{"formula": "monoclinic NiSe₄S₂F₂", "sg": "Cm", "xc": "DFT-HSE06", "remark": "doubtful: it includes the strain energy of another functional's geometry", "energy of mixing ΔE_mix (reference states: NiS₆F₂ and NiSe₆F₂, both in space group P-1) [meV/atom]": 20.64}
{"formula": "NiSe5SF2", "sg": "P1", "xc": "BEEF-vdW", "remark": "doubtful: it includes the strain energy of another functional's geometry", "energy of mixing ΔE_mix (reference states: NiS₆F₂ and NiSe₆F₂, both in space group P-1) [meV/atom]": 4.327}